Calculations on the CH3OH(a) → CH3O(a) + H(a) step on the C49-TiSi2(021) slab terminated by Si (bulk cell with a < c < b) with rev-vdW-DF2 (remark: this method missed its lab check) yield an E_TS − E_IS, with the adsorbed reactant as initial state of 0.35 eV and an E_TS − E(gas-phase reactant) of -0.16 eV.

Calculations on the reaction cyclo[CH2CH2CH2CH2CH2CH]* → cyclo[CH2CH2CH2CH2CHCH]* + H* on Rh(111) with rev-vdW-DF2 (remark: this method missed its lab check) yield an E_TS − E_IS, with the adsorbed reactant as initial state of 0.50 eV.

With optB88-vdW//rev-vdW-DF2, we obtain for CH3CH(CH3)CHC(CH3)CH3* dissociation to CH3C(CH3)CHC(CH3)CH3* + H* at the (10-15) surface of ruthenium (remark: the same calculation in rev-vdW-DF2 missed its lab check) an E_TS − E_IS, with the adsorbed reactant as initial state of 0.15 eV and an E_TS − E(gas-phase reactant) of -1.76 eV.

Calculations on SiH3N(CH3)2* dissociation to SiH2N(CH3)2* + H* at the (321) surface of molybdenum with RPBE//rev-vdW-DF2 (remark: it probably has a faster way to split) yield an E_TS − E_IS, with the adsorbed reactant as initial state of 0.03 eV and an E_TS − E(gas-phase reactant) of -1.68 eV.